First-principles data

* AgMnBO₃ (No. 15): PBE+U maximum local spin moment 4.610 μB
* V₂Mn₃Ga₃ (No. 193): PBE maximum local spin moment 3.100 μB
* KCdVF₇ (No. 63): PBE+U maximum local spin moment 1.010 μB
* LuTiCo₁₁ (No. 44): PBE maximum local spin moment 1.640 μB